First-principles data

Q: What does r2SCAN meta-GGA give for interstitial Mo in borosilicate glass at 4 B : 15 Si (in the +3 charge state, mean over the most stable site of each cell) (remark: this method missed its lab check; the glass is a bond-switching model)?
A: The nearest-neighbour distance from Mo is 2.13 angstrom.

Task: estimate the transition-state theory on rev-vdW-DF2//r2SCAN+rVV10 result for the reaction Hf(NMe2)4 → C8H23HfN4* + H* (by C-H scission; Hf(NMe2)4 = tetrakis(dimethylamido)hafnium) at a full inhibitor layer of butylamine (bound by BuNH2 → C4H10N* + ½ H2; 2.5 per nm²), less one molecule per cell, on bare Ru(0001) surface (10 Pa gas pressure, 1.57 nm² cell) (remark: not checked against measurements; assumes that the H is carried off; with estimated vibrations).
Answer: log10 of the net rate per site in s⁻¹ at 150 °C, ignoring competing reactions 4.1, log10 of the net rate per site in s⁻¹ at 250 °C, ignoring competing reactions 3.5 and log10 of the net rate per site in s⁻¹ at 350 °C, ignoring competing reactions 2.0

Task: estimate the r2SCAN meta-GGA result for an extra N atom in amorphous Ta36Si14N50 (in one cell, at the highest saddle of the easiest endless path, with nearby atoms Ta 1.89, Ta 1.99, Ta 2.23 Å away, without zero-point energy) (remark: not checked against measurements; a saddle's energy may be too low, if the glass itself settled; exchange with the host's own atoms wasn't searched, and may be easier; for H in metallic glasses such barriers are mostly above the measured ones; a learned potential made the glass).
Answer: per-atom permeation barrier relative to gaseous N₂ 1.20 eV

Task: estimate the RPBE//r2SCAN+rVV10 result for the reaction La(Me2amd)3* → La vacancy + La(Me2amd)3(g) (Me2amd = N,N'-dimethylacetamidinate) at a top La atom (originally bonded to 9 F) on LaF3(0001) (1.33 nm² cell) (remark: not checked against measurements; a state may be metastable; crowded by its periodic images).
Answer: E_des of the etch product -1.39 eV

Q: What does HSE06 hybrid DFT give for a Ge dangling bond (backed by three Ge) near the interface of nitrided GeO2 on Ge(001) (0.9 Å into the Ge from interface 2) (remark: one site in one model; this method failed its lab check on Si and SiC)?
A: The ε_vert(0→-1) − E_V(Ge) is 0.40 eV, the E(q = -1, geometry of q = 0) − E(q = -1, relaxed geometry) is 0.33 eV and the offset ΔQ of the potential energy minima in the configuration coordinate diagram, 0/-1 is 4.7 amu^½ Å.

Q: What does ωB97X-D3(BJ) give for gaseous RuCl(CO)⁺ (triplet, cation of: carbonylchlororuthenium)?
A: The Hirshfeld partial charge on ruthenium is 0.82 e, the Hirshfeld partial charge on chlorine is 0.00 e, the sum of Hirshfeld atomic charges over the CO ligand is 0.18 e, the Hirshfeld ρ_s(Ru) is 1.80, the Hirshfeld ρ_s(Cl) is 0.20 and the Hirshfeld spin density on the CO ligand is -0.01.

Q: What does ωB97M-V/SMD//B3LYP-D4 with no outer waters give for the aqueous conversion of [TaO(C3H2O4)(OH)2(H2O)]⁻ (distorted octahedral, singlet, ligand bound by 2 carboxyl O) to [TaO(C3H2O4)(OH)2]⁻ (square pyramidal, singlet, ligand bound by 2 carboxyl O) (balanced by liquid water; ligand, in any protonation state: malonate) (remark: not checked against measurements)?
A: The standard Gibbs energy change at 25 °C is 13.4 kJ mol⁻¹.

Q: What does rev-vdW-DF2 with HSE06 band edges give for P at the O position in bixbyite Y₂O₃ (using elemental reference phases for the atomic chemical potentials) (remark: not checked against measurements)?
A: The E_form (E_F at midgap) is 6.68 eV and the equilibrium charge state for a mid-gap Fermi level is 1 e.

Task: estimate the binary-encounter-Bethe (BEB) theory on Hartree-Fock orbitals with an ωB97M-V threshold result for gaseous SnH3(SH) (name: trihydrido(sulfanyl)tin) (remark: not checked against measurements).
Answer: total electron-impact ionization cross section Q_ion(10 eV) 0.0795 Å², total electron-impact ionization cross section Q_ion(12 eV) 0.548 Å², total electron-impact ionization cross section Q_ion(15 eV) 2.02 Å², total electron-impact ionization cross section Q_ion(20 eV) 4.48 Å², total electron-impact ionization cross section Q_ion(30 eV) 7.44 Å² and total electron-impact ionization cross section Q_ion(50 eV) 9.19 Å²

Task: estimate the transition-state theory on r2SCAN+rVV10 result for the reaction Si-O + NH3 → Si-NH2 + H-O of one molecule with one Si-O bond in SiO₂ glass with six Si atoms per OH group (represented by Si₃₆O₇₅H₆) (attack on Si bonded to 4 O, cleaving one typical 1.62 Å bond to O that bridges 2 Si at 137°) (remark: not checked against measurements; the glass is a bond-switching model; may be several orders of magnitude too high; no tunnelling or back reaction).
Answer: lg k at 25 °C (rate constant k in s⁻¹, reactant molecule already beside the bond) -17.6 and reaction rate per bond at 25 °C in equilibrium with a gas reservoir at 1 bar (log10 of the value in s⁻¹) -22.7

Q: What does r2SCAN+rVV10 give for a free-standing (001) film of 6 cation layers cut from monoclinic (P21/c) ZrO2 (with 1 H2O taken up on each face per 27 Å² cell) (remark: not checked against measurements; sensitive to the arrangement of H; the k-mesh can miss a band edge)?
A: The two-surface average ionization energy (IE) is 7.08 eV, the electron affinity averaged over both surfaces is 2.84 eV and the computed bandgap energy (counting any surface states) is 4.24 eV.

Q: What does B2GP-PLYP-D3(BJ)//ωB97X-D3(BJ) give for gaseous Si(OtBu)2 (name: bis(tert-butoxo)silicon) (remark: not checked against measurements)?
A: The ionisation energy (vertical) is 8.38 eV and the adiabatic IP is 7.77 eV.